Simulation summary

We ran scalar-relativistic PBE0 on an isolated pair of neutral H and S atoms (lowest electronic state found, relative to the separate atoms) (remark: not checked against measurements) and found that its E_int at R = 0.25 Å is 269.5 eV, its E_int at R = 0.3 Å is 191.3 eV, its E_int at R = 0.35 Å is 141.2 eV, its E_int at R = 0.4 Å is 106.2 eV, its E_int at R = 0.45 Å is 80.27 eV and its E_int at R = 0.5 Å is 60.52 eV.
We ran scalar-relativistic MP2 on an isolated neutral K–Ca atom pair (lowest electronic state found, relative to the separate atoms) (remark: not checked against measurements) and found that its E_int at R = 0.5 Å is 865.0 eV, its E_int at R = 0.6 Å is 528.9 eV, its E_int at R = 0.7 Å is 339.7 eV, its E_int at R = 0.8 Å is 215.1 eV, its E_int at R = 0.9 Å is 138.5 eV and its E_int at R = 1 Å is 94.81 eV.
When an isolated neutral V–Tc atom pair (lowest electronic state found, relative to the separate atoms) is calculated with scalar-relativistic MP2 (remark: not checked against measurements; less sure, as one determinant describes the pair poorly; far from CCSD(T), as second order isn't enough), the E_int at R = 1.2 Å is 23.91 eV, the E_int at R = 1.3 Å is 8.246 eV, the E_int at R = 1.4 Å is -0.652 eV, the E_int at R = 1.5 Å is -7.005 eV and the E_int at R = 1.6 Å is -9.960 eV.
We ran scalar-relativistic CCSD(T) on an isolated neutral In–Lu atom pair (lowest electronic state found, relative to the separate atoms) (remark: not checked against measurements) and found that its E_int at R = 1.6 Å is 23.21 eV, its E_int at R = 1.8 Å is 10.64 eV, its E_int at R = 2 Å is 4.464 eV, its E_int at R = 2.2 Å is 1.261 eV, its E_int at R = 2.4 Å is -0.378 eV and its E_int at R = 2.6 Å is -1.147 eV.
When an isolated neutral Ne–Na atom pair (lowest electronic state found, relative to the separate atoms) is calculated with scalar-relativistic LDA (remark: not checked against measurements), the E_int at R = 0.1 Å is 8360.3 eV, the E_int at R = 0.125 Å is 5866.8 eV, the E_int at R = 0.15 Å is 4334.3 eV, the E_int at R = 0.2 Å is 2621.3 eV, the E_int at R = 0.25 Å is 1704.3 eV and the E_int at R = 0.3 Å is 1141.5 eV.
We ran scalar-relativistic LDA on an isolated pair of neutral Rh and Lu atoms (lowest electronic state found, relative to the separate atoms) (remark: not checked against measurements) and found that its E_int at R = 1.4 Å is 21.33 eV, its E_int at R = 1.5 Å is 9.501 eV, its E_int at R = 1.6 Å is 2.246 eV, its E_int at R = 1.8 Å is -4.625 eV and its E_int at R = 2 Å is -6.634 eV.
When an isolated neutral Mg–Bi atom pair (lowest electronic state found, relative to the separate atoms) is calculated with scalar-relativistic LDA (remark: not checked against measurements), the E_int at R = 0.25 Å is 9401.1 eV, the E_int at R = 0.3 Å is 6051.0 eV, the E_int at R = 0.35 Å is 4093.4 eV, the E_int at R = 0.4 Å is 2869.1 eV, the E_int at R = 0.45 Å is 2055.5 eV and the E_int at R = 0.5 Å is 1499.2 eV.
We ran scalar-relativistic CCSD(T) on an isolated neutral H–Br atom pair (lowest electronic state found, relative to the separate atoms) (remark: not checked against measurements) and found that its E_int at R = 0.05 Å is 6785.3 eV, its E_int at R = 0.07 Å is 4251.5 eV, its E_int at R = 0.1 Å is 2494.6 eV, its E_int at R = 0.125 Å is 1740.3 eV, its E_int at R = 0.15 Å is 1266.8 eV and its E_int at R = 0.2 Å is 724.7 eV.
When an isolated neutral Ne–V atom pair (lowest electronic state found, relative to the separate atoms) is calculated with scalar-relativistic ωB97M-V (remark: not checked against measurements), the E_int at R = 2.6 Å is 0.164 eV.
When an isolated neutral S–Sb atom pair (lowest electronic state found, relative to the separate atoms) is calculated with scalar-relativistic r2SCAN (remark: not checked against measurements), the E_int at R = 0.25 Å is 8598.2 eV, the E_int at R = 0.3 Å is 5743.3 eV, the E_int at R = 0.35 Å is 3940.1 eV, the E_int at R = 0.4 Å is 2765.0 eV, the E_int at R = 0.45 Å is 2002.7 eV and the E_int at R = 0.5 Å is 1493.5 eV.
When an isolated neutral Ba–Hg atom pair (lowest electronic state found, relative to the separate atoms) is calculated with scalar-relativistic Hartree-Fock (remark: not checked against measurements), the E_int at R = 1.5 Å is 50.11 eV, the E_int at R = 1.6 Å is 35.34 eV, the E_int at R = 1.8 Å is 18.49 eV, the E_int at R = 2 Å is 10.33 eV, the E_int at R = 2.2 Å is 5.964 eV and the E_int at R = 2.4 Å is 3.462 eV.
We ran scalar-relativistic Hartree-Fock on an isolated neutral Mg–Au atom pair (lowest electronic state found, relative to the separate atoms) (remark: not checked against measurements) and found that its E_int at R = 1.2 Å is 50.33 eV, its E_int at R = 1.3 Å is 32.67 eV, its E_int at R = 1.4 Å is 21.28 eV, its E_int at R = 1.5 Å is 13.84 eV, its E_int at R = 1.6 Å is 8.901 eV and its E_int at R = 1.8 Å is 3.339 eV.